DFT results

compound & space group & case & method & remark & result \\
\hline
AlN & P63mc, no. 186 & non-dissociated basal ⟨a⟩ screw dislocation, Burgers vector 1/3⟨11-20⟩, line along ⟨11-20⟩, core structure: shuffle set, in the middle of a six-membered ring, dipole array with cores 15 Å apart & DFT-r2SCAN & the same calculation in HSE06 missed its lab check & highest occupied level relative to the bulk VBM (bulk band gap 4.91 eV) 0.28 eV; lowest unoccupied level relative to the bulk VBM (bulk band gap 4.91 eV) 4.60 eV \\
AlSb & F-43m, no. 216 & Lomer dislocation, Burgers vector 1/2⟨110⟩, line along ⟨110⟩, glide plane (001), core structure: 5/7 ring, dipole array with cores 22 Å apart & HSE06 on r2SCAN geometries & this method missed its lab check; the crystal between the cell's cores is strongly sheared & topmost filled level over both cores, measured from the top of the bulk valence band, at a bulk gap of 1.79 eV 0.34 eV; lowest unoccupied level relative to the bulk VBM (over both cores, bulk band gap 1.79 eV) 1.19 eV \\
GaP & F-43m & Frank partial of interstitial type, Burgers vector 1/3⟨111⟩, line along ⟨110⟩, fault plane (111), lowest core structure found, dipole array with cores 19 Å apart & HSE06 on r2SCAN geometries & this method missed its lab check; the cell has little or no gap, so it may not be converged; bands overlap or are partly filled & topmost filled level over both cores, measured from the top of the bulk valence band, at a bulk gap of 2.23 eV 0.94 eV; lowest unoccupied level relative to the bulk VBM (over both cores, bulk band gap 2.23 eV) 1.10 eV \\
SiC & P63mc, no. 186 & (0001) Shockley partial with b = 1/3⟨1-100⟩ and 30° character, 4H polytype, Burgers vector 1/3⟨1-100⟩, line along ⟨11-20⟩, glide plane (0001), core structure: shuffle set, without the glide set's core column, dipole array with cores 17 Å apart & dielectric-dependent r2SCAN hybrid on r2SCAN geometries & the same calculation in HSE06 missed its lab check; the cell has little or no gap, so it may not be converged; bands overlap or are partly filled & topmost filled level over both cores, measured from the top of the bulk valence band, at a bulk gap of 3.51 eV 1.43 eV; lowest unoccupied level relative to the bulk VBM (over both cores, bulk band gap 3.51 eV) 1.96 eV \\